Compound	Space group	Method	Result
Ti2Te	#139	r²SCAN	unscreened plasma energy of free electrons 4.31 eV; least unscreened plasma energy over polarisations 4.05 eV; lowest plasmon 18.83 eV; sunlight absorbed by an opaque piece 46 %; daylight through a 10 nm film 21 %; width of hyperbolic range 0.00 eV
BaCoNpO5	#15	r²SCAN+U shifted to the HSE06 gap	refractive index at long wavelengths 2.09; electronic permittivity 4.35; refractive index at 589 nm 2.17; birefringence at long wavelengths 0.124; birefringence at 589 nm 0.144; onset of direct absorption at 1 per μm 3.40 eV
BaPtIn6	P4/mmm	r²SCAN	interband ε2 (3 eV) 15; interband ε2 (5 eV) 4.7
TlNbTeO6	#46	r²SCAN	mean electron mass 1.30 electron masses
Mg2MnCr3S8	#166	r²SCAN	log moment slope with log volume 0.39; hydrostatic bulk modulus 84.9 GPa
Pd2GeO6	#12	r²SCAN+rVV10	nearest neighbours (Ge–O) 1.90 Å; nearest neighbours (Pd–O) 2.00 Å
Co2GeF8	P-1	r²SCAN+U	elastic constant (C45) 6.2 GPa; elastic constant (C46) 8.9 GPa; elastic constant (C56) -3.4 GPa
RbCu(SeO4)2	#12	r²SCAN	field gradient Vzz (Rb) 5.58 ×10²¹ V/m²; field gradient's asymmetry (Rb) 0.11; quadrupole coupling size (Rb) 18.0 MHz; highest NQR line (Rb) 9.02 MHz; field gradient Vzz (Cu) -14.6 ×10²¹ V/m²; field gradient's asymmetry (Cu) 0.02
LiFe2I2Br6	P-1	r²SCAN+U+rVV10	energy above hull 138 meV/atom; density 3.78 g/cm³; formation energy with spin-orbit coupling -0.649 eV/atom
C8H12S2	#64	HSE	calculated least direct gap 4.28 eV; calculated band gap with spin-orbit coupling 4.28 eV
AgZnAl4	#12	r²SCAN	elastic constant (C44) 30.4 GPa; elastic constant (C55) 38.7 GPa; elastic constant (C66) 50.1 GPa; elastic constant (C15) -12.9 GPa; elastic constant (C25) -2.7 GPa; elastic constant (C35) 14.2 GPa
C16H18Au2Cl2S2	P21/c	r²SCAN+rVV10	energy of formation -0.08 eV per atom